DFT results

According to r²SCAN, a Zn atom (neighbours O at 1.87, 1.95 and 2.19 Å; H at 1.69 Å; nearest metal Ga at 2.91 Å; 1.69 Å from the defect) at an O vacancy holding one H (charge -1; as H on metal; the missing O was bonded to 1 Ga and 3 Zn; nearest metals Zn at 2.0 Å, Ga at 2.2 Å, Zn at 2.5 Å, Zn at 2.5 Å and Zn at 2.7 Å) in amorphous InGaZnO4 with a low mass density of 5.53 g cm⁻³ (remark: such values missed their lab check; a learned potential made the glass; it may ionize in a larger cell; metals trap two of the electrons, and in HSE06 such forms are almost never as stable as charge +1) has a QCC C_Q for Zn-67 of 23.1 MHz and an EFG asymmetry parameter η of 0.62.